First-principles data

* α-quartz SiO2 (#154), S incorporated on the O sublattice neighboring Hf incorporated on the Si sublattice, charge +1, spin 1/2, about C1 symmetry, nucleus: Si with 3 O at 1.60 Å and 1 S at 2.13 Å, 2.13 Å from the atom with the most spin: DD-PBE0 on HSE06 geometries net spin on the atom (in its Voronoi cell) 0.008 electrons
* 3C-SiC, Ru incorporated on the Si sublattice, 3C polytype, charge +1, spin 1/2, about D2d symmetry, nucleus: Si with 4 C at 1.88 to 1.92 Å, 3.11 Å from the atom with the most spin, mean of 4 alike: DD-PBE0 on HSE06 geometries net spin on the atom (in its Voronoi cell) 0.022 electrons
* monoclinic ZrO2 (#14), Ag incorporated on the Zr sublattice, charge -2, spin 1/2, about C1 symmetry, nucleus: Zr with 7 O at 1.99 to 2.28 Å, 3.71 Å from the atom with the most spin: PBEsol on HSE06 geometries net spin on the atom (in its Voronoi cell) 0.007 electrons
* zircon-type HfSiO4, O monovacancy neighboring La incorporated on the Hf sublattice, charge -2, spin 1/2, about Cs symmetry, nucleus: Hf with 8 O at 2.09 to 2.35 Å, 3.54 Å from the atom with the most spin: DD-PBE0 on HSE06 geometries net spin on the atom (in its Voronoi cell) 0.001 electrons